Computed values

Calculations on a freestanding HfO2 membrane with (001) faces and 6 cation layers, derived from the monoclinic P21/c polymorph (2x1 cell, bare film, Y-doped at 1 Hf sites with 1 interstitial H, cell area 53 Å², dopants in the 2nd cation layer) with one-shot HSE06 on r2SCAN+rVV10 orbitals and geometries (remark: not checked against measurements; includes a move of the H to the surface) yield an Y solution energy with bixbyite Y2O3 and H2O as sources and monoclinic HfO2 as sink of -0.758 eV per Y.

Calculations on a freestanding Hf0.5Zr0.5O2 membrane with (001) faces and 6 cation layers, derived from the monoclinic P21/c polymorph (Hf and Zr in alternate planes, 2×1 cell, bare, doped with 1 Y for Hf and 1 interstitial H per 53 Å² cell, dopants in the outermost cation layer at the face with the lower vacuum level before doping) with one-shot HSE06 on r2SCAN+rVV10 orbitals and geometries (remark: not checked against measurements) yield an Y solution energy with bixbyite Y2O3 and H2O as sources and monoclinic HfO2 as sink of -1.560 eV per Y.

Calculations on free-standing wz-AlN(0001) (bulk space group P6_3mc, thickness of 7 cation layers) (2×2 surface cell, positive face with 3 OH⁻ added, negative face with 3 H⁺ added, 1 Y replacing Al per 33 Å² cell, located in the middle layers) with one-shot HSE06 on r2SCAN+rVV10 orbitals and geometries (remark: not checked against measurements) yield a solution energy (taking up rock-salt YN and giving off wurtzite AlN) of 2.606 eV per Y.

Calculations on a free-standing (010) slab of polar orthorhombic (Pca21) ZrO2 with 6 cation layers (polar axis ∥ c, uncapped, 2×1 cell, Zr-site Y doping in the surface cation plane, 2 Y and 1 O vacancy per 54 Å²) with r2SCAN on r2SCAN+rVV10 geometries (remark: not checked against measurements) yield a solution energy with chemical potentials set by bixbyite-type Y2O3 and m-ZrO2 of 0.016 eV per Y and a Δ(E_vac,near − E_vac,far) on doping (faces near to and far from the dopants) of -1.53 eV.